monoclinic Bi2ScSbTe6 (Pm)
functional: r2SCAN0
calculated direct gap Eg,dir: 1.839 eV

tetragonal Ta4Fe5Ge (P4/mmm), with the lattice vectors of V4Fe5Ge
functional: PBEsol
total magnetic moment per atom: 0.31 μ_B/atom

hexagonal Ti3C2Si (P6_3/mmc), under +2.25% shear between [11-20] and [0001]
functional: CHGNet 0.3.0 (machine-learned potential)
energy difference ΔE with respect to the unstrained lattice: 1.393 meV per atom
shear stress τ: 1.580 GPa

rhombohedral MgSc2SiO6 (R-3)
functional: LDA
C33: 259.8 GPa
C44: 82.80 GPa
Poisson's ratio (Voigt–Reuss–Hill average): 0.252
polycrystalline P-wave velocity: 8.352 km s⁻¹
polycrystalline shear wave velocity: 4.809 km s⁻¹
Debye temperature (elastic): 749.5 K

tetragonal MgZrN2 (I4_1/amd)
functional: PBEsol
C13: 115.0 GPa
C33: 272.5 GPa
C44: 149.9 GPa
Poisson's ratio (Voigt–Reuss–Hill average): 0.214
polycrystalline P-wave velocity: 8.530 km s⁻¹
polycrystalline shear wave velocity: 5.144 km s⁻¹

tetragonal CuN3 (I4_1/amd), external pressure of 8 GPa
functional: r2SCAN+rVV10
relative volume variation: -13.16 %

tetragonal Mo4ZrN4 (I4/m)
functional: SOGGA11
D(E) averaged from about 0.2 eV below to about 0.2 eV above EF: 0.454 states/eV per atom

tetragonal FeRu5Si4 (P4/mmm)
functional: AM05
remark: not the ground state; doubtful: it includes the strain energy of another functional's geometry
formation energy from the elements: -0.60 eV/atom

tetragonal Sn2HfPbO6 (P4mm)
functional: QSGW
calculated VBM–CBM gap: 3.69 eV

monoclinic Mo3VS2Se6 (Pm)
functional: rev-vdW-DF2
volume: 19.6 Å³/atom

Ti8FeCo3In4 (P1), at 4 GPa
functional: HSE06
volume: 16.1 Å³/atom

monoclinic Al2SnGeO7 (Cm)
functional: MACE-MPA-0 (machine-learned potential)
remark: without LO-TO splitting
highest-frequency Γ mode without LO–TO splitting: 887 1/cm

GeSb6S10 (R-3m)
functional: rev-vdW-DF2
volume: 23.8 Å³/atom

rhombohedral PbCO3 (R32)
functional: HSE06
mass density: 5.882 g cm⁻³
average distance from each atom to its closest neighbor: 1.543 angstrom
a: 5.214 angstrom
cell parameter along the c axis: 9.612 angstrom
average distance from the Pb site to its 6 nearest neighbors: 2.564 angstrom
expt.: PbCO3 (cerussite, Pnma): density 6.5 g/cm³

Cu2PbTe3 (Imm2), at 2 GPa
functional: r2SCAN
D(E) averaged from about 0.2 eV below to about 0.2 eV above EF: 0.480 states/eV per atom
Voigt–Reuss–Hill shear modulus: 15.04 GPa
VRH Young's modulus: 41.44 GPa
Poisson's ratio (Voigt–Reuss–Hill average): 0.378
polycrystalline P-wave velocity: 3.322 km s⁻¹
polycrystalline shear wave velocity: 1.473 km s⁻¹

tetragonal Ba2RuPbS6 (P4/mmm), external pressure of 2 GPa
functional: mBEEF
total magnetic moment per atom: 0.31 μ_B/atom